{"formula": "reaction Ru(Me-amd)2(CO)2(g) + 1/3 O3(g) → Ru(s) + 2 CH3NC(CH3)NCH2(g) + 2 CO(g) + H2O(g)", "case": "Me-amd: N,N'-dimethylacetamidinate", "xc": "rev-vdW-DF2", "remark": "this method missed its lab check, putting depositions too far uphill", "electronic energy of reaction [eV]": 1.77, "Gibbs free energy of reaction at 200 °C and 1 bar partial pressure of each gas [eV]": -1.17, "Gibbs free energy of reaction at 300 °C and 1 bar partial pressure of each gas [eV]": -1.73, "Gibbs free energy of reaction at 400 °C and 1 bar partial pressure of each gas [eV]": -2.28}
{"formula": "reaction Ir(CH2CHCH2)3(g) + 3/2 CH3OH(g) → Ir(cr) + 3 CH3CHCH2(g) + 3/2 HCHO(g)", "xc": "r2SCAN+rVV10//rev-vdW-DF2", "remark": "this method missed its lab check, putting depositions too far uphill", "electronic energy of reaction [eV]": -0.32, "Gibbs free energy of reaction at 200 °C and 1 bar partial pressure of each gas [eV]": -2.30, "Gibbs free energy of reaction at 300 °C and 1 bar partial pressure of each gas [eV]": -2.67, "Gibbs free energy of reaction at 400 °C and 1 bar partial pressure of each gas [eV]": -3.03}